Simulation summary

## Si-I, ($\mathrm{Na_{i}}$–$\mathrm{Pt_{Si}}$) defect complex, charge 0, spin 1/2, about C1 symmetry, nucleus: Si with 4 Si at 2.35 to 2.50 Å and 1 Na at 2.74 Å, 3.89 Å from the atom with the most spin
HSE06 results
remark: the ground state is unsure; the isotropic part lacks core polarization
²⁹Si principal hyperfine coupling constant (smallest in magnitude): -24.2 MHz
median-magnitude eigenvalue of A(²⁹Si): -25.4 MHz
largest-magnitude principal component of A(²⁹Si): -36.5 MHz

## 4H-SiC (P6$_3$mc), ($\mathrm{Si_{C}}$–$\mathrm{Ga_{Si}}$) defect complex, 4H polytype, charge 0, spin 1/2, on the hexagonal site of Si and the quasi-cubic site of C, about Cs symmetry, nucleus: Si with 3 C at 1.87 to 1.88 Å and 1 Si at 2.15 Å, 2.15 Å from the atom with the most spin, mean of 2 alike
HSE06 results
remark: the isotropic part lacks core polarization
²⁹Si principal hyperfine coupling constant (smallest in magnitude): 1.11 MHz
median-magnitude eigenvalue of A(²⁹Si): 9.23 MHz
largest-magnitude principal component of A(²⁹Si): 9.92 MHz

## zinc-blende SiGe, ($\mathrm{O_{i}}$–$\mathrm{F_{i}}$) defect complex, an ordered alloy, charge 0, spin 1/2, about Cs symmetry, nucleus: Si with 1 O at 1.62 Å, 1 F at 1.69 Å and 2 Ge at 2.37 Å, 2.85 Å from the atom with the most spin
HSE06 results
remark: this charge is never the stable one; sensitive to the k-mesh; the isotropic part lacks core polarization
²⁹Si principal hyperfine coupling constant (smallest in magnitude): 1.43 MHz
median-magnitude eigenvalue of A(²⁹Si): 16.9 MHz
largest-magnitude principal component of A(²⁹Si): 17.3 MHz